Computed values

Calculations on a substitutional Si impurity at the As site in zinc-blende GaAs (q = -1, point group Td) with HSE06 at r²SCAN's lattice yield an average distance between the defect Si and its 4 neighbouring Ga atoms in a supercell of 64 lattice sites sampled at a single k-point of 2.375 Å.